{"formula": "Ag3Cu3Sn2", "sg": "Pm", "xc": "TPSS", "D(E) averaged from about 0.4 eV below to about 0.4 eV above EF [states/eV per atom]": 0.246}
{"formula": "rhombohedral ordered In₀.₅Al₀.₅Sb", "sg": "#160", "xc": "r2SCAN", "calculated widest DOS gap near the Fermi level EF [eV]": 0.964, "calculated highest occupied to lowest unoccupied eigenvalue gap [eV]": 0.964}
{"formula": "CuPt-ordered InAlP2", "sg": "R3m", "xc": "PBEsol", "calculated widest DOS gap near the Fermi level EF [eV]": 1.261, "calculated highest occupied to lowest unoccupied eigenvalue gap [eV]": 1.261, "lab value": "Al0.5In0.5P (alloy, F-43m): smallest direct gap 2.61 eV (film, 6e+17 carriers per cm³, p-type cladding layer in laser structure, photoreflectance)"}
{"formula": "monoclinic PtPdS₄", "sg": "#10", "case": "2D sheet, 2 monolayers", "xc": "PBE+D3(BJ)", "calculated Eg [eV]": 0.17}